Computed values

Task: estimate the DFT-PBEsol result for neutral Ir_{In} in InIr2Sr2Si [P4mm] (24-atom simulation cell) (remark: doubtful: the average over energy may be far from the value at the Fermi level itself, and can even change the other way).
Answer: DOS near E_F (about ±0.4 eV) 0.464 states/eV per atom

Q: What does mBEEF give for Hf_{Zr} in Nb2ZrCN2 [P-3m1] (1/4 substitution)?
A: The DOS near E_F (about ±0.4 eV) is 0.372 states/eV per atom.

Task: estimate the HISS result for a (010) slab of ThLi2K2S4 [C2/m] (4.1 Å thick layer).
Answer: electron affinity (EA) 1.68 eV

Q: What does r2SCAN+SOC give for In2K3Br5 [I4/mmm]?
A: The average electron effective mass is 0.38 m₀.